Simulation summary

Ag24CAs7HS31 [Cm] / r2SCANh / D_calc 4.76 g/cc / formation energy ΔEcp relative to the most competing phases 26 meV atom⁻¹
Mg8V15O29(BO3) [P1] / r2SCAN+U / D_calc 4.11 g/cc / formation energy ΔEcp relative to the most competing phases 37 meV atom⁻¹
LiB6C [Amm2] / r2SCAN+rVV10 / D_calc 2.30 g/cc / formation energy ΔEcp relative to the most competing phases 79 meV atom⁻¹ / crystal binding energy relative to isolated atoms 6.09 eV/atom
Mn3Si [P42/n] / DFT-r2SCAN / D_calc 5.79 g/cc / crystal binding energy relative to isolated atoms 3.79 eV/atom / N(EF) 0.513 per eV per atom [experimental value: Mn3Si (β): density 6.6 g/cm³ (high-temperature form)]
CuNiTe [P4/nmm] / DFT-r2SCAN / D_calc 8.67 g/cc / formation energy ΔEcp relative to the most competing phases 79 meV atom⁻¹ / crystal binding energy relative to isolated atoms 3.66 eV/atom / N(EF) 0.47 per eV per atom
FeNi3 [Cmmm] / DFT-r2SCAN / D_calc 8.86 g/cc / formation energy ΔEcp relative to the most competing phases 39 meV atom⁻¹ / crystal binding energy relative to isolated atoms 4.75 eV/atom / N(EF) 0.70 per eV per atom
Y2HfN3 [Fddd] / DFT-r2SCAN / D_calc 8.23 g/cc / formation energy ΔEcp relative to the most competing phases 0 meV atom⁻¹ / crystal binding energy relative to isolated atoms 6.81 eV/atom / N(EF) 0.18 per eV per atom
Ba7AgNb16O48 [Pm] / r2SCANh / D_calc 5.61 g/cc / formation energy ΔEcp relative to the most competing phases 13 meV atom⁻¹
Co2IrPd6Pt [P4/nmm] / DFT-r2SCAN / D_calc 13.39 g/cc / formation energy ΔEcp relative to the most competing phases 29 meV atom⁻¹ / crystal binding energy relative to isolated atoms 4.70 eV/atom / N(EF) 1.11 per eV per atom
Mo17FeSi36 [P4/mmm] / DFT-r2SCAN / D_calc 6.24 g/cc / formation energy ΔEcp relative to the most competing phases 22 meV atom⁻¹ / crystal binding energy relative to isolated atoms 5.41 eV/atom / N(EF) 0.07 per eV per atom
GeSeS [I212121] / r2SCAN+rVV10 / D_calc 4.04 g/cc / formation energy ΔEcp relative to the most competing phases 4 meV atom⁻¹ / crystal binding energy relative to isolated atoms 3.63 eV/atom [experimental value: GeSeS (α): density 4 g/cm³]
Ca2ZrO4 [Pbca] / DFT-r2SCAN / D_calc 4.01 g/cc / formation energy ΔEcp relative to the most competing phases 43 meV atom⁻¹ / crystal binding energy relative to isolated atoms 6.48 eV/atom
Hf8Si8PS7 [P4mm] / DFT-r2SCAN / D_calc 7.93 g/cc / formation energy ΔEcp relative to the most competing phases 4 meV atom⁻¹ / crystal binding energy relative to isolated atoms 5.90 eV/atom / N(EF) 0.16 per eV per atom
Mn2Fe7Si3 [P21/m] / DFT-r2SCAN / D_calc 6.91 g/cc / formation energy ΔEcp relative to the most competing phases 66 meV atom⁻¹ / crystal binding energy relative to isolated atoms 4.61 eV/atom / N(EF) 0.59 per eV per atom
Ca3SiO [C2/c] / r2SCAN+rVV10 / D_calc 1.98 g/cc / formation energy ΔEcp relative to the most competing phases 151 meV atom⁻¹ / crystal binding energy relative to isolated atoms 4.38 eV/atom
Ca2PdC6 [R-3m] / DFT-r2SCAN / D_calc 3.42 g/cc / formation energy ΔEcp relative to the most competing phases 39 meV atom⁻¹ / crystal binding energy relative to isolated atoms 6.19 eV/atom / N(EF) 0.31 per eV per atom